Simulation summary

Experimentally, bulk PbSe (Fm-3m) has a band gap of 0.28 eV (300 K).
Q: What does GGA-PBEsol give for the (11-20) surface plane of lead(II) selenide (PbSe) in P6₃/mmc, No. 194 (4.2 Å slab)?
A: The calculated band-gap energy is 1.21 eV.

Task: estimate the HSE06 hybrid DFT result for the (10-10) surface of Ca2Au3Zn6 in P-62m (19.8 Å film).
Answer: calculated band-gap energy 0.00 eV

Task: estimate the HISS result for a sheet of In2Ga6Se7S in Cm (1 layer).
Answer: calculated band-gap energy 3.01 eV

Task: estimate the HISS result for Ni₈InSn₂ (001) in Immm, No. 71 (5.5 Å slab).
Answer: calculated band-gap energy 0.00 eV

Task: estimate the HSE06 hybrid DFT result for BaBi₅ in Immm, No. 71.
Answer: calculated band-gap energy 0.00 eV

Q: What does HSE06 hybrid DFT give for the (010) surface of Ag2CdSiSSe3 in Cm (4.1 Å film)?
A: The calculated band-gap energy is 2.82 eV.

Q: What does HISS give for RhCu₂Al₃ in P-3m1, No. 164?
A: The calculated band-gap energy is 0.00 eV.

Q: What does HSE06 hybrid DFT give for a thin (110)-oriented layer of LaYAgCu (~8 Å thick, outermost Ag replaced by Cd)?
A: The calculated band-gap energy is 0.00 eV.

Task: estimate the HSE06 hybrid DFT result for Y₅SiTe₅ in C2/m, No. 12.
Answer: calculated band-gap energy 0.00 eV

Q: What does HSE06 hybrid DFT give for RuCo₃ (11-20) in P-6m2, No. 187 (5.1 Å slab)?
A: The calculated band-gap energy is 0.00 eV.

Q: What does r²SCAN0 give for Cd₃Hg₅Be₂S₂Te₈ in Pm, No. 6?
A: The calculated band-gap energy is 1.31 eV.

Q: What does HSEsol give for Ba₂TiSnS₆ in P4mm, No. 99?
A: The calculated band-gap energy is 0.54 eV.

Q: What does vdW-DF give for Ti₂Pd₂Sn (0001) in R-3m, No. 166 (4.7 Å slab)?
A: The calculated band-gap energy is 0.00 eV.

When bulk CaTl3 (Pm-3m) is measured, the band gap is 0 eV (a metal, no gap).
Q: What does r²SCAN+SOC give for CaTl₃ (111) in Pm-3m, No. 221 (5.5 Å slab)?
A: The calculated band-gap energy is 0.00 eV.

Task: estimate the HSE06 hybrid DFT result for Ga₅N₃As₂ in C2, No. 5.
Answer: calculated band-gap energy 1.50 eV

Q: What does BEEF-vdW give for Ca₂Pd₃RhGe₂P₂ in C2, No. 5?
A: The calculated band-gap energy is 0.00 eV.